First-principles data

Compound & Space group & Case & Theory & Remark & Surface energy per unit area [J/m^2] & experiment \\
\hline
(110)-oriented CaBiO$_2$I surface & Cmcm, No. 63 & 20.9-Å-thick slab & SevenNet-l3i5 (machine-learned potential) & - & 0.54 & - \\
low cristobalite (silicon dioxide) & - & (001) face, 7.0-Å-thick slab & DFT-PBEsol & - & 2.04 & SiO2 (phase not stated): mean surface energy 0.287 J/m² \\
La-Pt-Ni-In compound La$_3$Pt$_2$NiIn$_3$ & P-62m, No. 189 & (10-10) face, 13.1-Å-thick slab & DFT-HSE06 & doubtful: it includes the strain energy of another functional's geometry & 1.17 & - \\
(11-20)-oriented CaAl2Si2-type BaMg$_2$As$_2$ surface & - & 13.4-Å-thick slab & DFT-PBEsol & - & 0.74 & - \\
Au-Cu compound AuCu$_5$ & P-62m, No. 189 & (10-10) face, 3.9-Å-thick slab & EAM (force field) & - & 1.61 & - \\
ZrNbAlC (zirconium niobium aluminum carbide) & P-6m2, No. 187 & (11-20) face, 4.8-Å-thick slab & DFT-HSE06 & doubtful: it includes the strain energy of another functional's geometry & 2.40 & - \\
Ti-Mo compound Ti$_5$Mo & P-1, No. 2 & (001) face, 6.6-Å-thick slab & r2SCAN+SOC & - & 2.00 & - \\
ScCoC$_2$ (scandium cobalt carbide) & P4/nmm, No. 129 & (100) face, 15.0-Å-thick slab & DFT-r2SCAN & - & 2.38 & - \\